Task: estimate the r²SCAN result for P solute atom in the [001]-tilt Σ5 (210) symmetric grain boundary of bcc Mo (substituting on the most compressed Mo site, one solute atom per 0.89 nm²) (remark: this method missed its lab check).
Answer: ΔE_seg (bulk Mo substitutional reference, negative = exothermic segregation) -0.85 eV